DFT results

PW91 gives the anatase HfO2 (001) surface [#141] (film thickness 13.2 Å) (remark: doubtful: it includes the strain energy of another functional's geometry) a surface formation energy of 1.3 J/m2.
MACE-MPA-0 (machine-learned potential) predicts that the Al5Cu2 (010) surface [#2] (film thickness 5.7 Å) (remark: doubtful) has a surface formation energy of 0.8 J/m2.
PBE+D3(BJ) predicts that a nanosheet of WSTe [#186] (2-layer slab) (remark: doubtful) has an ionisation energy of 3.1 eV.
LDA predicts that a neutral Ti vacancy (Vac(Ti)) in VTiO4 [#7] (36-atom host supercell, chemical potentials taken from the elemental phases) (remark: doubtful: it includes the strain energy of another functional's geometry) has a formation enthalpy of 7.1 eV.
PBE+D3(BJ) gives a sheet of ReSSe [R3m] (3 layers) (remark: doubtful) an E_vac − EF of 4.2 eV.
PBE predicts that a neutral Cl vacancy (VCl) in In2Pd3PCl [#160] (28-atom host supercell, chemical potentials taken from the elemental phases) (remark: doubtful: it includes the strain energy of another functional's geometry) has a formation enthalpy of 1.2 eV.
r2SCAN gives a neutral Zn vacancy (VZn) (next to 4 Te) in ordered Hg0.6Zn0.4Se0.2Te0.8 [#8] (30-atom host supercell, chemical potentials taken from the elemental phases) a formation enthalpy of 2.1 eV.
PBE predicts that the HfSiO4 (001) surface [#14] (film thickness 5.0 Å) has an ionisation energy of 6.1 eV.